First-principles data

[r2SCAN+SOC] LiBiHfS4 in Imma, no. 74: valence-band spin-splitting energy = 0.00 meV, spin-splitting parameter α of the valence band = 0.00 eV Å, conduction-band spin splitting = 0.00 meV, conduction-band spin-splitting constant α = 0.00 eV Å
[r²SCAN] InGa3Sn3 in P6_3/m, no. 176: ΔHf = 0.2 eV per atom
[r²SCAN] Rh2SbO6 in P4_2/mnm, no. 136: incompressibility = 243 GPa
[r²SCAN] BaPt3GeP in Cmcm, no. 63: λ at the reflectance dip = 520 nm, reflectance at the dip = 42 %